DFT results

- interstitial N at the asymmetric 52.2° grain boundary (3 -4 0)/(2 -11 10) (Σ75) in bcc Mo, site ranked 47 of 147 from the most stable by a learned potential, 0.67 solute atoms per nm²: RPBE (remark: not checked against measurements) segregation energy from its most stable site in bulk Mo (negative if bound) -1.34 eV